At the r²SCAN+rVV10 level, Nb(110) on Al2O3(100) (β-gallia structure) shows an interfacial separation of 2.45 angstrom.

According to r²SCAN+rVV10, Sn(100) on BaO-ended BaZrO3(001) (cubic perovskite structure) has an interfacial separation of 2.89 angstrom.

According to r²SCAN+rVV10, the interface between TiAl (101) and HfO2 (001) (baddeleyite structure) has an interfacial separation of 1.41 angstrom.

According to r²SCAN+rVV10, the interface between Ce (001) and CaF2 (110) (fluorite structure) has an interfacial separation of 2.83 angstrom.

According to r²SCAN+rVV10, the interface between NiAl (110) and ZrO2 (−111) (baddeleyite structure) has an interfacial separation of 1.60 angstrom.

According to r²SCAN+rVV10, the interface between Rh (001) and Li2O (111) (antifluorite structure) has an interfacial separation of 1.97 angstrom.

At the r²SCAN+rVV10 level, the interface between W (110) and LiNbO3 (11−20) (lithium niobate structure) shows an interfacial separation of 1.40 angstrom.

According to r²SCAN+rVV10, Pt(001) on Sr-ended SrZrO3(101) (orthorhombic perovskite structure) has an interfacial separation of 2.39 angstrom.

At the r²SCAN+rVV10 level, the interface between Ta (110) and KTaO3 (110) (cubic perovskite structure) shows an interfacial separation of 1.38 angstrom.

According to r²SCAN+rVV10, the interface between TiN (001) and ZrSiO4 (101) (zircon structure) has an interfacial separation of 2.08 angstrom.

According to r²SCAN+rVV10, the interface between V (110) and Ca-terminated CaZrO3 (010) (orthorhombic perovskite structure) has an interfacial separation of 1.29 angstrom.

According to r²SCAN+rVV10, Fe(110) on Sr-ended SrHfO3(101) (orthorhombic perovskite structure) has an interfacial separation of 2.48 angstrom.

At the r²SCAN+rVV10 level, the interface between Mo (110) and CaWO4 (001) (scheelite structure) shows an interfacial separation of 1.69 angstrom.

According to r²SCAN+rVV10, the interface between Fe (110) and Pb-terminated PbTiO3 (100) (tetragonal perovskite structure) has an interfacial separation of 2.25 angstrom.

According to r²SCAN+rVV10, the interface between Pb (111) and Sr2TiO4 (001) (K2NiF4 structure) has an interfacial separation of 3.01 angstrom.

According to r²SCAN+rVV10, the interface between Ni (001) and TiO2-terminated SrTiO3 (001) (cubic perovskite structure) has an interfacial separation of 1.87 angstrom.